{"compound": "TaN", "system": "(10-10) film, about 8 Å thick", "method": "DFT (PBE)", "density of states within about 0.2 eV of the Fermi energy [states/eV per atom]": 0.380}
{"compound": "BaNa9", "space_group": "P-6m2", "system": "(11-20) surface, 5.8 Å film", "method": "DFT (PBE)", "density of states within about 0.2 eV of the Fermi energy [states/eV per atom]": 0.653}
{"compound": "TiAs2", "space_group": "Pnnm", "system": "(010) surface, 16.4 Å film", "method": "DFT (PBEsol)", "density of states within about 0.2 eV of the Fermi energy [states/eV per atom]": 0.485}
{"compound": "Pd2Co3", "system": "(001)-oriented film, around 8 Å thick, {210} surface in the parent cubic setting, substitutional Ag on the outermost Pd sites", "method": "DFT (PBEsol)", "density of states within about 0.2 eV of the Fermi energy [states/eV per atom]": 1.118, "electron spin polarization in an energy window around E_F [%]": -70.87, "maximum site-projected spin moment [μB]": 1.847}
{"compound": "iridium dioxide (IrO2)", "system": "(001)-oriented film, around 10 Å in thickness", "method": "DFT (PBE)", "density of states within about 0.2 eV of the Fermi energy [states/eV per atom]": 0.655}
{"compound": "CoGe", "space_group": "Pm-3m", "system": "(110) surface, 12.2 Å film", "method": "AM05", "density of states within about 0.2 eV of the Fermi energy [states/eV per atom]": 0.746, "electron spin polarization in an energy window around E_F [%]": -5.64, "maximum site-projected spin moment [μB]": 0.605}
{"compound": "Cu2Sb", "system": "(001) film, about 12 Å thick, with Sn for the outermost Sb", "method": "PW91", "density of states within about 0.2 eV of the Fermi energy [states/eV per atom]": 0.355}
{"compound": "SnGe", "space_group": "P-3m1", "system": "(10-10) surface, 11.3 Å film, hydrogen-capped", "method": "DFT (PBE)", "remark": "doubtful", "density of states within about 0.2 eV of the Fermi energy [states/eV per atom]": 0.049}
{"compound": "ordered Hf0.5Ti0.5Ge0.5Si1.5", "space_group": "C2", "method": "DFT (PBE)", "density of states within about 0.2 eV of the Fermi energy [states/eV per atom]": 0.330}
{"compound": "MoTaS4", "space_group": "Pm", "system": "free-standing 2D crystal, 2 layers thick", "method": "DFT-LDA", "density of states within about 0.2 eV of the Fermi energy [states/eV per atom]": 0.478}
{"compound": "MnNiSeTe", "space_group": "P3m1", "system": "(11-20) surface, 5.8 Å film", "method": "DFT (PBEsol)", "remark": "doubtful", "density of states within about 0.2 eV of the Fermi energy [states/eV per atom]": 0.591, "electron spin polarization in an energy window around E_F [%]": 24.07}
{"compound": "WTa", "space_group": "Cmmm", "system": "(0 1 0) slab, film 11.6 angstroms in thickness", "method": "DFT (PBE)", "density of states within about 0.2 eV of the Fermi energy [states/eV per atom]": 0.809}
{"compound": "Re3Co", "system": "(10-10) film, about 9 Å thick, with W for the outermost Re", "method": "DFT-LDA", "density of states within about 0.2 eV of the Fermi energy [states/eV per atom]": 1.107}
{"compound": "NbTiHfN3", "space_group": "I4mm", "system": "(1 1 0) slab, film 6.6 angstroms in thickness", "method": "DFT (PBEsol)", "density of states within about 0.2 eV of the Fermi energy [states/eV per atom]": 0.458}
{"compound": "Ni2B", "space_group": "I4/mcm", "system": "(100) surface, 7.5 Å film", "method": "DFT (PBEsol)", "density of states within about 0.2 eV of the Fermi energy [states/eV per atom]": 0.701}
{"compound": "B20 NiSi", "space_group": "P213", "method": "DFT (PBE)", "density of states within about 0.2 eV of the Fermi energy [states/eV per atom]": 0.334}
{"compound": "Al5Mg", "space_group": "C2/m", "system": "(0 1 0) slab, film 4.4 angstroms in thickness", "method": "DFT (PBEsol)", "remark": "doubtful", "density of states within about 0.2 eV of the Fermi energy [states/eV per atom]": 0.424}
{"compound": "Sn2Zr", "space_group": "Fddd", "system": "(0 1 0) slab, film 7.3 angstroms in thickness", "method": "r2SCAN meta-GGA", "density of states within about 0.2 eV of the Fermi energy [states/eV per atom]": 0.474}
{"compound": "Ti2GaSeS2", "space_group": "C2", "system": "(100) surface, 14.1 Å film", "method": "DFT (PBE)", "density of states within about 0.2 eV of the Fermi energy [states/eV per atom]": 0.541}
{"compound": "NiRu", "space_group": "P4/mmm", "system": "(1 0 1) slab, film 10.6 angstroms in thickness", "method": "DFT (PBEsol)", "density of states within about 0.2 eV of the Fermi energy [states/eV per atom]": 1.540}
{"compound": "Si2CGe", "space_group": "P3m1", "system": "(11-20) slab, film 5.2 angstroms in thickness", "method": "PBE+D3(BJ)", "density of states within about 0.2 eV of the Fermi energy [states/eV per atom]": 0.198}
{"compound": "6R-tantalum(IV) sulfide", "system": "free-standing 2D crystal, layer number N = 1", "method": "DFT (PBE)", "density of states within about 0.2 eV of the Fermi energy [states/eV per atom]": 0.470}
{"compound": "rocksalt hafnium monocarbide", "system": "(1 1 0) slab, film 9.9 angstroms in thickness", "method": "WC", "density of states within about 0.2 eV of the Fermi energy [states/eV per atom]": 0.313}
{"compound": "VSi2", "system": "(0001) film, about 8 Å thick, with Ta for the outermost V", "method": "r2SCAN meta-GGA", "remark": "doubtful", "density of states within about 0.2 eV of the Fermi energy [states/eV per atom]": 0.698}
{"compound": "SnAgNi2", "space_group": "Fm-3m", "system": "(1 1 0) slab, film 6.5 angstroms in thickness", "method": "DFT (PBEsol)", "density of states within about 0.2 eV of the Fermi energy [states/eV per atom]": 0.742}
{"compound": "ordered Hf0.5Ti0.5C", "space_group": "P4/mmm", "method": "WC", "density of states within about 0.2 eV of the Fermi energy [states/eV per atom]": 0.152, "average electron speed at the Fermi level [10⁵ m/s]": 5.257}
{"compound": "NiIrGe2", "space_group": "P21/m", "method": "r2SCAN meta-GGA", "density of states within about 0.2 eV of the Fermi energy [states/eV per atom]": 0.244}
{"compound": "Ag2Mo3", "space_group": "C2/m", "method": "r2SCAN meta-GGA", "density of states within about 0.2 eV of the Fermi energy [states/eV per atom]": 0.586}
{"compound": "MoP", "space_group": "P-6m2", "method": "DFT (PBE)", "density of states within about 0.2 eV of the Fermi energy [states/eV per atom]": 0.411, "average electron speed at the Fermi level [10⁵ m/s]": 5.942}
{"compound": "auricupride (Cu3Au)", "method": "DFT (PBEsol)", "density of states within about 0.2 eV of the Fermi energy [states/eV per atom]": 0.293, "average electron speed at the Fermi level [10⁵ m/s]": 8.471}
{"compound": "Re3N", "space_group": "P-6m2", "system": "(11-20) slab, film 7.0 angstroms in thickness", "method": "rev-vdW-DF2", "density of states within about 0.2 eV of the Fermi energy [states/eV per atom]": 0.773}
{"compound": "tetra-auricupride (CuAu)", "method": "PBE+D3(BJ)", "density of states within about 0.2 eV of the Fermi energy [states/eV per atom]": 0.305, "average electron speed at the Fermi level [10⁵ m/s]": 11.06}